DFT results

VFe2Ni5 [Fmm2, #42]
functional: r²SCAN
plasma frequency: 3.37 eV
rms Fermi velocity: 2.52 ×10⁵ m/s
resistivity times mean free path: 13.1 ×10⁻¹⁶ Ω m²
lowest plasma frequency: 3.11 eV
highest plasma frequency: 3.53 eV
resistivity times mean free path along best axis: 11.7 ×10⁻¹⁶ Ω m²

Ruddlesden–Popper Ba3Zr2O7
functional: r²SCAN
r2SCAN gap without the coupling: 3.72 eV